Simulation summary

| crystal | symmetry | theory | result |
|---|---|---|---|
| K$_{3}$TmBi$_{2}$S$_{6}$ | C2/m, #12 | r2SCAN+rVV10 | average Bader charge of K 0.80 e; average Bader charge of Tm 1.98 e; average Bader charge of Bi 1.39 e; average Bader charge of S -1.20 e |
| CmCO | C2/m | r²SCAN | E_above_hull 45 meV per atom; cohesive energy 6.72 eV atom⁻¹; mass per unit volume 9.88 g/cm3; net magnetisation 0.00 μB per formula unit; ΔH$_{f}$ (incl. SOC) -1.961 eV atom⁻¹ |